Computed values

| formula | space group | system | method | result |
|---|---|---|---|---|
| Ag3Sc2 | I4/mmm | neutral N interstitial defect, 25-atom cell | r2SCAN | electronic density of states near the Fermi level (within about 0.4 eV) 0.592 states/eV per atom |
| MnPt2Ta | I4/mmm | Hf incorporated on the Ta sublattice, 1 in 9 | HSE06 | electronic density of states near the Fermi level (within about 0.4 eV) 0.396 states/eV per atom; spin polarization ratio near the Fermi energy -40.50 %; net spin magnetic moment per cell 30.7 μB; maximum site-projected spin moment 3.949 μB |
| C2GaMgV4 | P-6m2 | neutral C vacancy defect, 32-atom cell | HSE12s | electronic density of states near the Fermi level (within about 0.4 eV) 0.528 states/eV per atom |
| BaCu2In | R-3m | Ga incorporated on the In sublattice, 1 in 8 | r2SCAN | electronic density of states near the Fermi level (within about 0.4 eV) 0.500 states/eV per atom |
| gamma AlTi | - | Ba incorporated on the Ti sublattice, 1 in 16 | r2SCAN | electronic density of states near the Fermi level (within about 0.4 eV) 0.827 states/eV per atom |
| Hf4AlC3 | P63/mmc | - | HSE06 | electronic density of states near the Fermi level (within about 0.4 eV) 0.168 states/eV per atom; G_Hill 148.8 GPa; Hill Young's modulus E_H 349.5 GPa; stiffness matrix element C11 401.9 GPa; stiffness matrix element C12 80.85 GPa; stiffness matrix element C13 79.36 GPa |
| ordered Sr0.25Ca0.75Zn2 | P3m1 | - | vdW-DF3-opt1 | electronic density of states near the Fermi level (within about 0.4 eV) 0.486 states/eV per atom |
| NbRh | Pmma | Pt substituting for Rh (site 2 of 2), 1 in 12 | PBEsol | electronic density of states near the Fermi level (within about 0.4 eV) 0.848 states/eV per atom |
| Heusler Co2GaMn | Fm-3m | Bi incorporated on the Co sublattice, 1 in 16 | r2SCAN+rVV10 | electronic density of states near the Fermi level (within about 0.4 eV) 0.614 states/eV per atom; spin polarization ratio near the Fermi energy 2.75 %; net spin magnetic moment per cell 39.92 μB; maximum site-projected spin moment 3.207 μB |
| Ge4Ni3Y2Zn | P-4m2 | Al incorporated on the Zn sublattice, 1 in 4 | r2SCAN+SOC | electronic density of states near the Fermi level (within about 0.4 eV) 0.371 states/eV per atom |
| La3Ni7Cu2 | C2/m | - | r2SCAN | electronic density of states near the Fermi level (within about 0.4 eV) 0.643 states/eV per atom |
| Hf2SnSe4Te2 | P3m1 | In substituting for Hf (next to 3 Se and 3 Te), 1 in 8 | LDA | electronic density of states near the Fermi level (within about 0.4 eV) 0.238 states/eV per atom |